compound & system & functional & remark & C_Q(⁷¹Ga) [MHz] \\
\hline
InGaZnO4 with an amorphous structure & Ga atom (bonded to 4 O; 2.96 Å from the defect) at an O vacancy holding one H (charge -1; as H on metal; the missing O was bonded to 3 In and 1 Ga; nearest metals In at 1.6 Å, In at 1.8 Å, In at 2.2 Å, Zn at 3.5 Å and Ga at 3.6 Å) & LAK on r²SCAN geometries & such values missed their lab check; a learned potential made the glass; metals trap two of the electrons, and in HSE06 such forms are almost never as stable as charge +1 & 21.2 \\